First-principles data

| formula | space group | case | method | remark | result |
|---|---|---|---|---|---|
| SiO2 on Si(001) under 1.5% biaxial tension | - | Si atom (bonded to 3 O at 1.64 to 1.65 Å and 1 Si at 2.42 Å; 1.5 Å from the defect's centre; 1.3 Å into the amorphous SiO2 from the interface) at an O vacancy (charge 0; 2.6 Å into the amorphous SiO2 from the interface) in a stack | HSE06 ΔSCF | atoms' shifts narrowly missed their lab check; one small model of the interface; the frozen core made Si's shifts 12% too large in test molecules; includes this model's interface dipole | Si 2p BE shift (zero at the mean line inside defect-free Si) 3.12 eV |
| SiO2 (nitrided) on SiC (4H polytype, polar planes) | - | Si atom (bonded to 4 O at 1.58 to 1.80 Å; 3.0 Å from the defect's centre; 3.8 Å into the amorphous SiO2 from the interface at the Si face (0001) of 4H-SiC) at an O vacancy (charge +2; 5.4 Å into the amorphous SiO2 from the interface at the Si face (0001) of 4H-SiC) in a stack | r2SCAN ΔSCF on HSE06 geometries | atoms' shifts narrowly missed their lab check; one small model of the interface; atoms move off their sites; the frozen core made Si's shifts 12% too large in test molecules | ΔEB(Si 2p) relative to the same atom in the defect-free system 1.94 eV |
| diamond cubic Si | Fd-3m | Ga on Si's site next to interstitial H, charge 0, atom: Si with 3 Si at 2.34 to 2.35 Å and 1 Ga at 2.35 Å, 2.4 Å from the defect | HSE06 ΔSCF on r2SCAN geometries | such values missed their lab check; one k-point can split like atoms by about 0.3 eV; the frozen core may make Si's shifts 10 to 20% too large | Si 2p core-level binding energy shift from the defect-free crystal -0.34 eV |
| HfO2/SiO2 on Si(001) | - | Si atom (bonded to 1 H at 1.53 Å, 1 O at 1.70 Å and 3 Si at 2.43 to 2.53 Å; bonded to the added H; 0.2 Å into the Si from the Si/SiO2 interface at the channel's upper face) at interstitial H (charge -1; 0.9 Å into the amorphous SiO2 from the Si/SiO2 interface at the channel's upper face) in a stack | r2SCAN ΔSCF on HSE06 geometries | atoms' shifts narrowly missed their lab check; one small model of the interface; the frozen core made Si's shifts 12% too large in test molecules | Si 2p BE shift (zero at the mean line inside defect-free Si) 0.42 eV |